Compound; System; Functional; Principal ¹⁷O hyperfine value (smallest in size) [MHz]; Principal ¹⁷O hyperfine value (middle in size) [MHz]; Principal ¹⁷O hyperfine value (largest in size) [MHz]; Core-polarization part of the isotropic ¹⁷O hyperfine coupling [MHz]
baddeleyite-type hafnium dioxide; point defect Ir_Hf, charge 0, spin 1/2, about C1 symmetry, nucleus: O with 1 Ir at 1.97 Å and 2 Hf at 2.07 to 2.09 Å, 1.97 Å from the atom with the most spin; HSE06; 1.24; 4.37; -12.7; 2.14